Computed values

With r2SCAN+rVV10, we obtain for PtC (platinum carbide) (P312) (remark: the magnetic order is undecided) a magnetization M of 0.17 μ_B/atom. Calculations on Nb3Mn3Si2B (P-62m) with r²SCAN yield a calculated bandgap of 0.00 eV.